Hf1 Nb2 O8 Zr1 in I-42m
functional: WC
remark: doubtful
density of states within about 0.4 eV of the Fermi level: 0.509 states/eV per atom

vacancy-ordered double perovskite cesium hexachlorostannate(IV)
functional: r2SCAN meta-GGA
computed band gap: 3.15 eV
experiment: band gap = 3.9 eV (vacancy-ordered double perovskite)

disilicon dinitride oxide in Cmc2_1, point defect P(O), sublattice concentration 1/6
functional: DFT (PBEsol)
net spin moment of the cell: 1 μB
largest spin moment on one atom: 0.342 μB

C2 Mo1 Si1 in P6_3mc
functional: DFT (PBE)
lattice constant a: 3.112 Å
lattice constant c: 11.20 Å